First-principles data

We ran PET-OMAD-S (machine-learned potential) on TiSiC2 [P-4m2] and found that its bulk elastic modulus is 184 GPa.
When Sr4Au4In3Ag [P1] is calculated with r2SCAN, the bulk elastic modulus is 52 GPa.
When Zr3TiZn2N2 [Pm] is calculated with PET-OMat-S (machine-learned potential), the bulk elastic modulus is 119 GPa.
We ran MACE-MPA-0 (machine-learned potential) on NiAuTe [P4/nmm] and found that its bulk elastic modulus is 73 GPa.
When monoclinic Al1 As3 In3 Sb1 [Pm, #6] is calculated with PBEsol, the bulk elastic modulus is 55 GPa.
We ran MACE-MPA-0 (machine-learned potential) on rhombohedral Ce2 H4 Te1 [R-3m, #166] and found that its bulk elastic modulus is 58 GPa.
When orthorhombic Au1 Cl1 S2 [C222<sub>1</sub>, #20] is calculated with PET-OMat-S+D3(BJ) (machine-learned potential), the bulk elastic modulus is 19 GPa.
When tetragonal Ag1 Ce1 O1 [P4/nmm, #129] is calculated with MACE-MPA-0 (machine-learned potential), the bulk elastic modulus is 63 GPa.
When tetragonal Al2 Ga2 In1 Sb5 [I-4m2, #119] is calculated with PBEsol, the bulk elastic modulus is 50 GPa.
When monoclinic In1 Na2 O4 Y1 [P2/m, #10] is calculated with vdW-DF2, the bulk elastic modulus is 82 GPa.
When trigonal B2 In1 P2 Sb1 [P3m1, #156] is calculated with PBEsol, the bulk elastic modulus is 90 GPa.
We ran PBEsol on tetragonal Au1 Rb1 S2 [P4/mbm, #127] and found that its bulk elastic modulus is 26 GPa.
We ran PET-OMat-S (machine-learned potential) on rhombohedral Ag3 Pt2 [R-3m, #166] and found that its bulk elastic modulus is 142 GPa.
We ran SevenNet-0 (machine-learned potential) on monoclinic Br4 Cs1 O1 Ta1 [C2, #5] and found that its bulk elastic modulus is 10 GPa.
We ran MACE-MPA-0 (machine-learned potential) on orthorhombic La2 Pd3 [Immm, #71] and found that its bulk elastic modulus is 62 GPa.
We ran PBEsol on orthorhombic C1 N2 Nb4 Si1 [Pmm2, #25] and found that its bulk elastic modulus is 251 GPa.